Calculated properties

HoB2C2 in P4/mbm, no. 127 was studied in r²SCAN, where its B-site V_zz equals 1.43 ×10²¹ V/m², its electric field gradient asymmetry η at the boron nucleus equals 0.24, its unsigned quadrupole coupling constant (QCC) of B equals 1.40 MHz, its highest nuclear quadrupole resonance frequency of boron equals 0.709 MHz, its C-site V_zz equals 1.82 ×10²¹ V/m² and its electric field gradient asymmetry η at the carbon nucleus equals 0.19.
Within r²SCAN, Y2MgAl2 in Cmmm, no. 65 is found to have a ρλ figure of merit along the worst transport axis of 19.4 ×10⁻¹⁶ Ω m².